DFT results

formula	system	method	remark	result
GaN (P63mc) with Zr on 2.78% of the Ga sites (1.2×10²¹ cm⁻³)	periodic array of neutral dopants, at the undoped r2SCAN lattice, no spin-orbit coupling	TASK on r2SCAN geometries	the same calculation in HSE06 missed its lab check	m_opt,∥c (undoped host, RBA, matched electron concentration) 0.409 m₀; optical effective mass for E ⊥ c (pure host, rigid bands, equal electron count) 0.465 m₀
Be-doped InAlP2 (P-4m2, 1.4×10²¹ cm⁻³, 12.5% of Al sites substituted)	non-SOC calculation, ordered alloy host at its undoped r2SCAN lattice constants, periodic neutral impurity array	r²SCAN	the same calculation in HSE06 missed its lab check	Drude optical mass parallel to c for the rigid valence bands of the undoped host with the same number of holes 0.723 m₀; m_opt,⊥c of the pristine host under rigid-band hole doping to the same carrier concentration 0.680 m₀
InGaZnO4 (R3m) with Nb on 4% of the Ga sites (4.9×10²⁰ cm⁻³)	crystal with Ga and Zn in separate layers, periodic array of neutral dopants, at the undoped r2SCAN lattice, site symmetry m, no spin-orbit coupling	LAK on r2SCAN geometries	the same calculation in HSE06 missed its lab check	m_opt,∥c (undoped host, RBA, matched electron concentration) 0.426 m₀; optical effective mass for E ⊥ c (pure host, rigid bands, equal electron count) 0.412 m₀
α-Ga2O3 (R-3c) with Cl on 2.08% of the O sites (1.3×10²¹ cm⁻³)	periodic array of neutral dopants, at the undoped r2SCAN lattice, no spin-orbit coupling	TASK on r2SCAN geometries	the same calculation in HSE06 missed its lab check	m_opt,∥c (undoped host, RBA, matched electron concentration) 0.465 m₀; optical effective mass for E ⊥ c (pure host, rigid bands, equal electron count) 0.438 m₀
anatase TiO2 (I41/amd) with H on 3.12% of the O sites (1.8×10²¹ cm⁻³)	periodic array of neutral dopants, at the undoped r2SCAN lattice, no spin-orbit coupling	HSE06 on r2SCAN geometries	this method missed its lab check	m_opt,∥c (undoped host, RBA, matched electron concentration) 10.8 m₀; optical effective mass for E ⊥ c (pure host, rigid bands, equal electron count) 0.698 m₀
B-doped InGaZnO4 (R3m, 6.25% of Zn sites, 7.7×10²⁰ cm⁻³)	layered Ga/Zn ordering, periodically repeated neutral impurities of Cs symmetry, r2SCAN lattice of the pure host crystal, spin-orbit coupling not included	TASK on r2SCAN geometries	the same calculation in HSE06 missed its lab check; another form is close in energy, and other methods may prefer it	m_opt,∥c (undoped host, RBA, matched electron concentration) 0.414 m₀; optical effective mass for E ⊥ c (pure host, rigid bands, equal electron count) 0.396 m₀
α-Ga2O3 (R-3c) containing 1.3×10²¹ cm⁻³ substitutional H on O sites (2.08% site fraction)	neutral dopants arranged periodically, fixed undoped r2SCAN cell, without spin-orbit interaction	r²SCAN	the same calculation in HSE06 missed its lab check	m_opt,∥c (undoped host, RBA, matched electron concentration) 0.454 m₀; optical effective mass for E ⊥ c (pure host, rigid bands, equal electron count) 0.431 m₀
Bi-doped Si3Ge (P-4m2, 0.521% of Si sites substituted, 1.9×10²⁰ cm⁻³)	ordered alloy, neutral dopant supercell, mm2 site bonded to 2 Si and 2 Ge, cell not relaxed after doping (undoped r2SCAN lattice), no spin-orbit	r²SCAN	the same calculation in HSE06 missed its lab check; another form is close in energy, and other methods may prefer it	m_opt,∥c (undoped host, RBA, matched electron concentration) 0.311 m₀; optical effective mass for E ⊥ c (pure host, rigid bands, equal electron count) 0.581 m₀